Compound & Symmetry & Theory & Result \\
\hline
orthorhombic perovskite scandium aluminate & - & DFT (r2SCAN) & fixed-lattice dE_CBM/dT at 300 K -0.31 meV/K; conduction band edge shift due to zero-point motion in a fixed cell -372 meV; electron–phonon renormalisation of the conduction band minimum at 300 K with fixed lattice parameters -415 meV \\
ZrO2 & Pca21 & DFT (r2SCAN) & slope of the VB edge energy vs. temperature at T = 300 K in a fixed cell 0.35 meV/K; fixed-lattice zero-point renormalisation of the valence band edge 263 meV; valence band edge shift at 300 K (fixed lattice) 315 meV \\
AuRbTe & Pmma & DFT (r2SCAN) & fixed-lattice dE_CBM/dT at 300 K -0.11 meV/K; conduction band edge shift due to zero-point motion in a fixed cell -19 meV; electron–phonon renormalisation of the conduction band minimum at 300 K with fixed lattice parameters -44 meV \\
alpha-AgGaO2 & R-3m & DFT (r2SCAN) & fixed-lattice dE_CBM/dT at 300 K -0.22 meV/K; conduction band edge shift due to zero-point motion in a fixed cell -80 meV; electron–phonon renormalisation of the conduction band minimum at 300 K with fixed lattice parameters -122 meV \\